Na2SrMnV2O8 (P21/c) was studied in r2SCAN+U, where its electron effective mass along c equals 5.5 mₑ and its b-axis electron effective mass equals 9.1 mₑ.